First-principles data

Q: What does rev-vdW-DF2 give for the band of the symmetric N-H stretch of weakly hydrogen-bonded NH2 bonded to Si (one mode per cell) at the reacting site after the step N-H* + Hf(NMe2)4 → N-Hf(NMe2)3* + HNMe2 on amorphous Si₃N₄ with 4.3 NH₂/nm² and 4.3 NH/nm² (1.2 nm² per periodic cell) (remark: not checked against measurements; one small patch, and a learned potential made the glass; the product may have lower forms)?
A: The infrared band strength per cell for out-of-plane polarisation is 1.3 km/mol.

Task: estimate the RPBE//rev-vdW-DF2 result for N₂H₄* + F* → NH₂NH* + HF* on Ir(211) (12.8 F/nm² precoverage) (slab cell with a surface area of 1.09 nm²) (remark: not checked against measurements; the layer rearranges into a higher form than its reference, and a lower one may exist; an adsorbed state may be short-lived).
Answer: reaction energy E_rxn, non-interacting separate adsorbates 0.63 eV

Task: estimate the collision-limit rate theory on ωB97M-V//ωB97X-D3(BJ) result for the protolysis reaction YCl₃(g) + HN(CH₃)₂(g) → Y(N(CH₃)₂)Cl₂(g) + HCl(g) (remark: this method missed its lab check on rates; no saddle was found, and the real rate may be far lower; the pair may be trapped as a complex).
Answer: decadic logarithm of an upper limit on the reaction rate constant in cm³ per molecule per second at 100 °C in the high-pressure limit -25.3, decadic logarithm of an upper limit on the reaction rate constant in cm³ per molecule per second at 200 °C in the high-pressure limit -22.1, decadic logarithm of an upper limit on the reaction rate constant in cm³ per molecule per second at 300 °C in the high-pressure limit -20.0 and decadic logarithm of an upper limit on the reaction rate constant in cm³ per molecule per second at 400 °C in the high-pressure limit -18.5

Q: What does optB88-vdW//rev-vdW-DF2 give for N₂H₄* dissociation to 2 NH₂* on the Ru(0001) surface covered with 2.9 CH₂CHCH₂ per nm² (slab cell with a surface area of 1.02 nm²) (remark: not checked against measurements)?
A: The reaction energy E_rxn, non-interacting separate adsorbates is -1.95 eV.